CoSi2 in Fm-3m, No. 225, freestanding (100) thin film (t = 0.71 nm), 5 atomic layers thick, Si-terminated top and bottom, top side covered with 7.1 ordered O adatoms per nm², current in the [011] direction at 300 K, site-projected within atomic spheres by r²SCAN → G_ads/G_total (ballistic, adsorbed O) 5.1 %, fraction of the ballistic conductance carried by layer 1 from the top (Si) 11.6 %, fraction of the ballistic conductance carried by layer 2 from the top (Co) 28.8 %, fraction of the ballistic conductance carried by layer 3 from the top (Si) 5.6 %, fraction of the ballistic conductance carried by layer 4 from the top (Co) 31.2 %, fraction of the ballistic conductance carried by layer 5 from the top (Si) 17.7 %